Computed values

Q: What does DFT-r2SCAN give for BeCdHgZnS4 (space group Pm)?
A: The volume is 20.9 Å³/atom.

Q: What does MS-PBEl give for ordered PbS0.5Se0.25Te0.25 (space group P4mm, tetragonal) (+4.5% uniaxial strain parallel to [100])?
A: The volume is 30.5 Å³/atom.

Q: What does MACE-MPA-0 (machine-learned potential) give for ordered Mg2.5Cd0.5Pt2Au (space group I4/mmm, tetragonal) (pressure: 15 GPa)?
A: The volume is 15.2 Å³/atom.

Q: What does DFT-r2SCAN give for titanium orthosilicate (space group I4_1/a, tetragonal)?
A: The volume is 8.9 Å³/atom.

Q: What does r2SCAN+rVV10 give for HfSn4Se10 (space group P-3m1, trigonal)?
A: The volume is 26.1 Å³/atom.

Task: estimate the DFT (LDA) result for HfMoSi2C4 (space group P3m1, trigonal).
Answer: volume 11.9 Å³/atom

Q: What does r2SCAN+SOC give for ordered CsPbI2.5Br0.5 (space group Amm2, orthorhombic)?
A: The volume is 47.6 Å³/atom.

Q: What does DFT-r2SCAN give for GeSn2C3 (space group P3m1)?
A: The volume is 14.7 Å³/atom.